Computed values

Task: estimate the r2SCAN result for the recoil ejection of O from the surface of fluorinated bixbyite In2O3(111), with 10.1 F per nm² (kick along the outward normal to the O atom, which has 3 O-In bonds to the surface and lies 1.27 Å below the highest atom, 1.78 nm² cell at 0 K).
Answer: mean length of its O-In bonds to the surface (before the kick) 2.10 Å, Bader charge of the kicked O (before the kick) -1.20 e and mean Bader charge of the In bonded to it (before the kick) 1.99 e